Simulation summary

- Re interface diffusion at the Mo(110) ∥ β-Si3N4(0001) CSL interface, 15:2 surface unit cells, twist angle 19.5°, in-plane strain in Si3N4 of 3.6% and 1.5%: PBEsol (remark: the same calculation in r2SCAN missed its lab check; an idealized interface) energy penalty for substitutional occupancy by Re relative to its most stable state there 0.00 eV, E(Re_Mo + V_Mo pair) − E(most stable Re state there) 1.11 eV, excess energy of interstitial or interstitialcy Re over the most favorable Re state there 1.02 eV
- grain-boundary diffusion of Re along the Σ11 (113)[1-10] symmetric tilt boundary of fcc Ir: RPBE (remark: the same calculation in r2SCAN missed its lab check) energy penalty for substitutional occupancy by Re relative to its most stable state there 0.00 eV, E(Re_Ir + V_Ir pair) − E(most stable Re state there) 1.37 eV